According to HSE06+MBD-FI (on r2SCAN+rVV10's structures), rhombohedral InGeSe in No. 166 (scheme: MBD-FI, parts: layers) has an exfoliation energy in HSE06+MBD-FI of 11.7 meV/Å².

At the HSE06+MBD-FI (on r2SCAN+D4's structures) level, monoclinic ZnN2H4Te in No. 4 (scheme: MBD-FI, parts: layers) shows an exfoliation energy in HSE06+MBD-FI of 21.9 meV/Å².

According to HSE06+MBD-FI (on r2SCAN+D4's structures), MoO2Br2 in Cc (scheme: MBD-FI, parts: layers) has an exfoliation energy in HSE06+MBD-FI of 10.4 meV/Å².

At the HSE06+MBD-FI (on r2SCAN+rVV10's structures) level, beta-hafnium nitride bromide (scheme: MBD-FI, parts: layers) shows an exfoliation energy in HSE06+MBD-FI of 12.6 meV/Å².

At the HSE06+MBD-FI level, orthorhombic InSbSe3 in No. 36 (scheme: MBD-FI, parts: layers) shows an exfoliation energy in HSE06+MBD-FI of 12.0 meV/Å².

At the HSE06+MBD-FI (on r2SCAN+D4's structures) level, alpha-MoO3 in Pnma (scheme: MBD-FI, parts: layers) shows an exfoliation energy in HSE06+MBD-FI of 17.78 meV/Å².

According to HSE06+MBD-FI, HfGeTe4 in Cmc21 (scheme: MBD-FI, parts: layers) has an exfoliation energy in HSE06+MBD-FI of 21.2 meV/Å².

According to HSE06+MBD-FI, monoclinic Pb3(BO3)2 in No. 12 (scheme: MBD-FI, parts: layers) has an exfoliation energy in HSE06+MBD-FI of 17.9 meV/Å².

At the HSE06+MBD-FI (on r2SCAN+D4's structures) level, monoclinic silver tetrachloroaurate (AgAuCl4) in No. 15 (scheme: MBD-FI, parts: layers) shows an exfoliation energy in HSE06+MBD-FI of 9.1 meV/Å².

According to HSE06+MBD-FI (on r2SCAN+rVV10's structures), monoclinic hafnium triselenide (HfSe3) in No. 11 (scheme: MBD-FI, parts: layers) has an exfoliation energy in HSE06+MBD-FI of 17.1 meV/Å².

At the HSE06+MBD-FI level, trigonal zirconium molybdate (ZrMo2O8) in No. 164 (scheme: MBD-FI, parts: layers) shows an exfoliation energy in HSE06+MBD-FI of 27.7 meV/Å².

At the HSE06+MBD-FI (on r2SCAN+U+rVV10's structures) level, monoclinic InVTe2O8 in No. 14 (scheme: MBD-FI, parts: layers) shows an exfoliation energy in HSE06+MBD-FI of 24.5 meV/Å².